Simulation summary

Calculations on the (001) facet of TaNi (P4/nmm) (film thickness 17.3 Å) with r²SCAN+rVV10 yield a calculated band-gap energy of 0.00 eV. Calculations on a neutral missing germanium atom (V_Ge) in FeNi6Ge (P4/mmm) (supercell size: 32 atoms, reference: pure elements) with r²SCAN+rVV10 yield a formation energy E_f of 2.50 eV. With MS-B86bl, we obtain for a (110) film of MgY2Ag (~10 Å thick, outermost Ag replaced by Au) a workfunction of 3.52 eV. With PBEsol+DMFT, we obtain for Zr4Co7Ge6 (Im-3m) a max. long-lived d moment (PM state) of 0.175 Bohr magnetons and a largest instantaneous d-shell magnetic moment of 1.433 Bohr magnetons. Calculations on the (111) facet of Mg3Ga (Pm-3m) (film thickness 5.0 Å) with hybrid DFT (HSE06) (remark: doubtful: it includes the strain energy of another functional's geometry) yield a surface energy γ of 0.59 J/m². With PBEsol+D3, we obtain for a tin atom occupying a selenium lattice site (Sn_Se) in B4 magnesium selenide (1/24 substitution) (remark: doubtful: the run may have ended in a false, metastable or unconverged electronic or spin state) a calculated highest occupied to lowest unoccupied eigenvalue gap of 0.000 eV. Calculations on a lead atom occupying an indium lattice site (Pb_In) (site 5 of 6) in Au5In6Sb4 (P1) (1/12 substitution) with DFT-PBEsol yield a substitution energy E_sub of 0.30 eV. With SG4, we obtain for a neutral missing lanthanum atom (V_La) (site 1 of 2) in La3Cu4Zn7 (C2/m) (supercell size: 28 atoms) a D(E) averaged from about 0.4 eV below to about 0.4 eV above EF of 0.541 states/eV per atom. With hybrid DFT (HSE06), we obtain for NaAg3ZrS4 (P-43m) a calculated band-gap energy of 2.39 eV. Calculations on Nb2Ir2In (P4/mbm) with PET-OMat-S (machine-learned potential) yield a K0 of 194 GPa. Calculations on K substituting for Rb in Rb2MnSe2 (Ibam) (1 in 12) with DFT (r2SCAN) (remark: not the ground state) yield a net magnetic moment of the simulation cell (spin only) of 30 Bohr magnetons and a largest atomic spin magnetic moment of 4.443 Bohr magnetons. With DFT (r2SCAN), we obtain for the (110) facet of Mg5PdCu4 (P4/mmm) (film thickness 4.4 Å) a workfunction of 3.63 eV.